[DFT-PBEsol] Zr at the Σ5 symmetric tilt grain boundary on the (310) plane with [001] tilt axis in fcc Rh, one impurity atom per 0.91 nm² (remark: the same calculation in r2SCAN missed its lab check): lowest segregation energy, referenced to a substitutional site in bulk Rh (negative values favour segregation) = -1.01 eV